Q: What does r2SCAN meta-GGA give for Hf4NZr3 (C2, No. 5)?
A: The formation energy is -0.5 eV per atom.

Q: What does r2SCAN+rVV10 give for As4Nb3 (P63/mmc, No. 194)?
A: The formation energy is -0.6 eV per atom.

Q: What does r2SCAN meta-GGA give for InO4W (P-1, No. 2) (no spin)?
A: The formation energy is -2.0 eV per atom.

Q: What does r2SCAN meta-GGA give for AlFe4GeO8 (P21, No. 4)?
A: The formation energy is -1.9 eV per atom.

Q: What does r2SCAN meta-GGA give for Ag2Pd5Si3 (P1, No. 1)?
A: The formation energy is -0.5 eV per atom.

Task: estimate the r2SCAN+rVV10 result for ordered GeSe0.8S0.2 (Cm, No. 8).
Answer: formation energy -0.2 eV per atom

Q: What does r2SCAN meta-GGA give for C2GaMn2Ti (P63/mmc, No. 194)?
A: The formation energy is -0.4 eV per atom.

Task: estimate the r2SCAN meta-GGA result for Ba2CuCoN2 (P21/m).
Answer: formation energy -0.5 eV per atom

Task: estimate the r2SCAN meta-GGA result for Al2S5SrZn (Pna21, No. 33).
Answer: formation energy -1.4 eV per atom

Task: estimate the r2SCAN meta-GGA result for YCo4Si (P-6m2).
Answer: formation energy -0.3 eV per atom

Task: estimate the r2SCAN+U result for CoInLaO5 (C2/c, No. 15).
Answer: formation energy -2.1 eV per atom

Task: estimate the r2SCAN+rVV10 result for Cs3SbTe4 (I-43m).
Answer: formation energy -0.8 eV per atom

Task: estimate the r2SCAN meta-GGA result for AlN5Zr3 (P21/m, No. 11).
Answer: formation energy -1.7 eV per atom

Task: estimate the r2SCAN+rVV10 result for RbZnSb (P-6m2).
Answer: formation energy -0.5 eV per atom

Q: What does r2SCAN meta-GGA give for La9Co2Bi9 (I4/mmm)?
A: The formation energy is -1.1 eV per atom.

Q: What does r2SCAN meta-GGA give for Be2TeZr2 (P-6m2, No. 187)?
A: The formation energy is -0.6 eV per atom.

Q: What does r2SCAN+U+rVV10 give for CrO3 (Ama2)?
A: The formation energy is -1.5 eV per atom.
Experimentally, it has a formation enthalpy of -578 kJ/mol (298 K).

Task: estimate the r2SCAN+U result for Cu3InO6 (Cmmm, No. 65).
Answer: formation energy -0.9 eV per atom

Task: estimate the vdW-DF-cx result for BiNaZn (F-43m, No. 216).
Answer: formation energy -0.2 eV per atom

Task: estimate the r2SCAN meta-GGA result for Rh2Sb3Y3 (R-3m, No. 166).
Answer: formation energy -1.1 eV per atom

Q: What does r2SCAN meta-GGA give for SrWBS5 (C2/m)?
A: The formation energy is -0.9 eV per atom.

Task: estimate the r2SCAN+U+rVV10 result for Cr3Si4O12 (P21).
Answer: formation energy -2.7 eV per atom

Q: What does r2SCAN meta-GGA give for AgBa2O5Ta (Cmmm, No. 65)?
A: The formation energy is -2.7 eV per atom.

Q: What does r2SCAN meta-GGA give for CaSc2Si2 (Pmmn, No. 59)?
A: The formation energy is -0.7 eV per atom.